## wurtzite Al0.75Sc0.25N with C on 2.08% of the anion sites and O on 2.08% of the anion sites, stress-free, one quasi-random Al36Sc12CN46O cell, single domain
HSE results
remark: the same calculation in r2SCAN+rVV10 missed its lab check
piezoelectric constant d33: 16.3 pm/V
piezoelectric constant d31: -5.8 pm/V
piezoelectric constant d15: -2.3 pm/V
piezoelectric constant d33,f of a clamped film (along c): 10.06 pm/V

## gas-phase dissociative electron attachment e⁻ + Cu(nacnac)(CO) → Cu(CO) + nacnac⁻, nacnac: N,N'-dimethyl-2,4-pentanediiminato
B2GP-PLYP-D3(BJ)//ωB97X-D3(BJ) results
remark: not checked against measurements
thermochemical threshold energy at 0 K: 3.10 eV

## perovskite (SrHfO3)_8 cell with 1 Sr missing and Nb occupying 2 of the Hf positions, lowest arrangement found, stress-free, space group P1, pseudocubic axes a ≤ b ≤ c, single domain at 0 K and fixed strain
LDA results
remark: the same calculation in r2SCAN+rVV10 missed its lab check; the cell is polar, so this may be a frozen ferroelectric's response
lowest principal static permittivity: 34.2
middle principal static permittivity: 39.8
highest principal static permittivity: 43.5

## RuSi(110) (CsCl type, Ru/Si-terminated): cyclo[CH(SiCl2)CHCHCHCH]* → cyclo[CH(SiCl)CHCHCHCH]* + Cl*
harmonic transition-state theory on r²SCAN+rVV10//rev-vdW-DF2 results
remark: the same calculation in rev-vdW-DF2 missed its lab check on barriers
log10 of the forward rate constant in s⁻¹ (200 °C): 5.1
log10 of the forward rate constant in s⁻¹ (300 °C): 6.4
log10 of the forward rate constant in s⁻¹ (400 °C): 7.4
log10 of the backward rate constant in s⁻¹ (300 °C, per site at unit coverages): 8.9

## m-hafnia, H_i, charge -1
HSE results
distance from H to O (the 2nd nearest O): 2.14 Å
stretching force constant between H and O (the 2nd nearest O): 3.7 eV/Å²
distance from H to O (the 3rd nearest O): 2.15 Å
stretching force constant between H and O (the 3rd nearest O): 3.1 eV/Å²
distance from H to O (the 4th nearest O): 2.24 Å
stretching force constant between H and O (the 4th nearest O): 2.9 eV/Å²

## hexagonal ruthenium metal (Ru) (P63/mmc), O–vacancy complex, vacancies in equilibrium, under 1 bar each of H2O and H2, if no compound forms
PBEsol on rescaled r²SCAN geometries results
remark: not checked against measurements
log10 of the solubility in O atoms per host atom (100 °C): -55.8
log10 of the solubility in O atoms per host atom (400 °C): -31.8
log10 of the solubility in O atoms per host atom (800 °C): -20.5

## wurtzite zinc(II) oxide (P63mc), (Mg_Zn–Li_Zn) defect complex, charge -1, atom: Mg with 4 O at 1.92 to 1.98 Å, part of the defect
HSE06 ΔSCF on r²SCAN geometries results
remark: such values missed their lab check, which had only other elements; the frozen core may make Mg's shifts 10 to 20% too large
core-level Mg 2p binding-energy shift (relative to Mg on Zn's site at charge 0): -0.54 eV

## amorphous MoO3 with 4.1 OH per nm² (a model of molybdenum's native oxide), tetrakis(dimethylamido)hafnium adsorbed on a full inhibitor layer of ethanol (bound by EtOH + OH* → C2H5O* + H2O; 3.4 per nm²), less one molecule per cell,, 1.46 nm² cell, gas at 10 Pa
transition-state theory on optB88-vdW//r²SCAN+rVV10 results
remark: not checked against measurements; a structure isn't fully relaxed; one patch of a glass that a learned potential made; with estimated vibrations
log10 of the equilibrium fractional coverage by the intact molecule, ignoring reactions (250 °C): 0.0

## gas-phase reaction BH2(NiPr2) → BH2(NHiPr) + propene
transition-state theory on r²SCAN-D4//PBE0-D3(BJ) results
remark: not checked against measurements
log10 of the high-pressure rate constant in s⁻¹ (200 °C): -20.8
log10 of the high-pressure rate constant in s⁻¹ (300 °C): -14.6
log10 of the high-pressure rate constant in s⁻¹ (400 °C): -10.3

## gas-phase reaction [Ge(OEt)2]2 → 2 Ge(OEt)2
a collision-limit estimate on ωB97M-V//PBE0-D3(BJ) results
remark: not checked against measurements
log10 of an upper bound on the high-pressure rate constant in s⁻¹ (200 °C): 7.7
log10 of an upper bound on the high-pressure rate constant in s⁻¹ (300 °C): 9.8
log10 of an upper bound on the high-pressure rate constant in s⁻¹ (400 °C): 11.3

## Mn substituting for Ru at the metastable form of the coincidence interface of RuAl(110) with O-terminated α-quartz SiO2(0001), one solute atom per 1.26 nm², matched at 10:6 surface cells, rotated by 0°, SiO2 strained by 1.1% and -1%
r²SCAN results
remark: not checked against measurements; an idealized interface, with no sites tried inside the SiO2; the partner has distorted; the clean interface may be only metastable; the host has moments that may be an artifact; the interface was relaxed in a higher electronic state
segregation energy from a substitutional site in bulk RuAl (negative if bound) (most stable site): -1.81 eV

## adsorbate-free Ir(111), Co atom (bonded to 5 C, and to 3 Ir of the surface) of intact adsorbed CoCp2, coverage 0.98 per nm²
r²SCAN on r²SCAN+rVV10 geometries results
remark: partly dissociated, with a bond stretched by over 18%
Bader charge of Co (ground state): 0.55 e
Bader charge of Co (with the core hole, counting its charge): 0.38 e
adsorbate's gain of Bader electrons with the core hole (which overstates the charge transfer): 1.03

## Si-N bond breaking by HF(aq) together with H3O⁺(aq) in a cluster model of polysilazane or H-rich silicon nitride (SiH2(NH2)-NHSiH3), 3 further explicit waters, etchant at 1 mol/L, its parts already together, associative path
DLPNO-CCSD(T)/CBS//B3LYP-D4 plus ωB97M-V/SMD solvation results
remark: this method missed its lab check; the change with temperature is unreliable; probably overstates the barrier, as another protonated group would leave first; ωB97M-V's Si-N barriers are far below those from measured etch rates
log10 of the Eyring rate per bond in s⁻¹ (80 °C, 1 mol/L of preassociated etchant): 8.8

## 4H-SiC (P63mc), As on Si's site next to a vacancy of C, 4H polytype, charge +2, spin 1/2, on the hexagonal site of C and the hexagonal site of Si, about C3v symmetry, nucleus: Si with 4 C at 1.87 to 1.90 Å, 3.15 Å from the atom with the most spin, mean of 3 alike
PBEsol on HSE06 geometries results
remark: the isotropic part lacks core polarization
isotropic ²⁹Si hyperfine coupling a: -10.4 MHz
axial ²⁹Si hyperfine coupling b (A∥ = a + 2b): -1.97 MHz

## InGaZnO4 quenched into the amorphous state at 3 K ps⁻¹, Zn atom (neighbours O at 1.93, 1.98 and 1.99 Å; nearest metal Ga at 2.99 Å; 2.12 Å from the defect) at an O vacancy (charge +1; the missing O was bonded to 1 In, 1 Ga and 2 Zn; nearest metals Ga at 1.8 Å, Zn at 2.1 Å, Zn at 2.5 Å, In at 2.6 Å and Ga at 3.5 Å)
HSE06 on r²SCAN geometries results
remark: a learned potential made the glass; it may ionize in a larger cell; this form is never the stable one in HSE06
net s spin on the atom (in its PAW sphere): 0.040 electrons
net p spin on the atom (in its PAW sphere): 0.039 electrons
net d spin on the atom (in its PAW sphere): 0.008 electrons

## an isolated pair of neutral C and Al atoms, lowest electronic state found, head-on collision, by centre-of-mass energy
scalar-relativistic ωB97M-V results
remark: not checked against measurements
distance of closest approach (at 1 eV): 1.423 Å
distance of closest approach (at 3 eV): 1.346 Å
distance of closest approach (at 10 eV): 1.180 Å
distance of closest approach (at 30 eV): 0.939 Å
distance of closest approach (at 100 eV): 0.657 Å
distance of closest approach (at 300 eV): 0.4579 Å

## aqueous SiH3-Br + H2O reaction (Si-Br cleavage), 3 further explicit waters, in pure water, associative path
LC-ωPBE-D3(BJ)/SMD//B3LYP-D4 results
remark: this method missed its lab check; no saddle was found, so a constrained structure stands in for it; in ωB97M-V/SMD it lies below a neighboring minimum, so is no barrier from that side
Gibbs energy of the first transition state relative to the separated reactants (Si-O forms, 25 °C): 19.2 kJ/mol

## the gas-phase ion-pair formation e⁻ + PCl2(NEtMe) → PCl2⁻ + NEtMe⁺ (rearranged) + e⁻
r²SCAN-D4//ωB97X-D3(BJ) results
remark: not checked against measurements
thermochemical threshold energy at 0 K: 6.72 eV

## fluorinated α-Al2O3(0001) with 15.3 F/nm², reaction Al* + 3 F* + SiBr4(g) → Al vacancy + AlF2Br(g) + SiFBr3(g) at a top Al atom (originally bonded to 3 O and 3 F), 1.37 nm² cell
r²SCAN+rVV10 results
remark: this method missed its lab check on which materials etch
overall reaction energy per atom removed: 4.52 eV

## the gas-phase abstraction SiH3N(CH3)2 + CH3 → SiH3N(CH2)(CH3) + CH4
CCSD(T)//ωB97X-D3(BJ) results
remark: the same calculation in ωB97M-V missed its lab check on activation energies
activation enthalpy at 298 K (from separated reactants, doublet path): 40.1 kJ/mol

## gaseous GaMe(OSiMe3)⁺, singlet, cation of: methyl(trimethylsiloxo)gallium
ωB97X-D3(BJ) results
Hirshfeld charge on the Ga atom: 0.91 e
Hirshfeld charge on the methyl ligand: 0.11 e
Hirshfeld charge on the trimethylsiloxo ligand: -0.02 e

## COH on Si-terminated Mo5Si3(110)
rev-vdW-DF2 results
shortest bond from adsorbate C to surface Mo: 2.03 Å
C-O bond length within the adsorbate: 1.32 Å
O-H bond length within the adsorbate: 0.98 Å

## F⁻ production by DEA to gas-phase C3F6 with CF3CFCF as the neutral fragment, parent molecule: hexafluoropropene
PBE0-D3(BJ)//ωB97X-D3(BJ) results
remark: not checked against measurements
thermochemical threshold energy at 0 K: 2.11 eV

## gaseous Mo(CO)4(NH3), name: amminetetracarbonylmolybdenum
r²SCAN-D4//ωB97X-D3(BJ) results
remark: not checked against measurements
vertical ionization energy: 7.74 eV
adiabatic ionization energy: 7.58 eV
vertical electron affinity: 1.02 eV
adiabatic electron affinity: 1.27 eV
anion vertical detachment energy: 1.45 eV